Task: estimate the HSE06 result for TiRb$_2$Br$_5$ [Pmmm].
Answer: computed least direct gap 2.60 eV

Task: estimate the HSE06 result for Cr$_2$YSrO$_8$ [F222].
Answer: computed least direct gap 1.73 eV

Task: estimate the HSE06 result for NiBiB$_3$O$_7$ [Aem2].
Answer: computed least direct gap 4.14 eV and computed band gap with spin-orbit coupling 3.69 eV

Q: What does HSE06 give for Y$_2$Se$_2$S [C2/m]?
A: The computed least direct gap is 2.57 eV and the computed band gap with spin-orbit coupling is 2.17 eV.

Q: What does HSE06 give for IrCaNa$_2$Cl$_8$ [P2/m]?
A: The computed least direct gap is 1.32 eV.

Task: estimate the HSE06 result for Ce1 Cl2 La1 Si1 [No. 156].
Answer: computed least direct gap 0.65 eV

Task: estimate the GW (G₀W₀@HSE06) result for ordered Mg$_{0.25}$Hg$_{0.75}$Se [I$\bar{4}$2m].
Answer: computed least direct gap 1.10 eV, quasiparticle weight at valence top 0.75, quasiparticle weight at conduction bottom 0.78, computed band gap with spin-orbit coupling 1.01 eV and computed least direct gap with spin-orbit coupling 1.01 eV

Q: What does HSE06 give for C$_7$H$_9$BrClNO$_4$ [P$\bar{1}$]?
A: The computed least direct gap is 5.21 eV and the computed band gap with spin-orbit coupling is 4.95 eV.

Q: What does HSE06 give for Ru$_2$Ba$_5$O$_{10}$ [C222$_1$]?
A: The computed least direct gap is 2.62 eV.

Q: What does HSE06 give for BaLuCo4O7 [Cc]?
A: The computed least direct gap is 2.10 eV.

Q: What does HSE06 give for InTi2Br8 [C2/m]?
A: The computed least direct gap is 1.07 eV.

Task: estimate the HSE06 result for C$_{10}$H$_4$O$_9$Sr$_2$ [C2/c].
Answer: computed least direct gap 4.19 eV and computed band gap with spin-orbit coupling 4.19 eV

Q: What does GW (G₀W₀@r2SCAN) give for CoF2 [P42/mnm]?
A: The computed least direct gap is 5.53 eV, the computed band gap with spin-orbit coupling is 5.44 eV, the quasiparticle weight at valence top is 0.74 and the quasiparticle weight at conduction bottom is 0.72.

Q: What does HSE06 give for Na$_2$HBO$_2$ [Cmcm]?
A: The computed least direct gap is 6.24 eV and the computed band gap with spin-orbit coupling is 6.18 eV.

Q: What does HSE06 give for Pm$_2$P$_3$N$_7$ [C2/c] (remark: 4f levels left out)?
A: The computed least direct gap is 4.00 eV.

Q: What does HSE06 give for FeSn$_2$C$_6$N$_6$ [P$\bar{3}$]?
A: The computed least direct gap is 4.87 eV, the computed band gap with spin-orbit coupling is 4.71 eV and the computed least direct gap with spin-orbit coupling is 4.83 eV.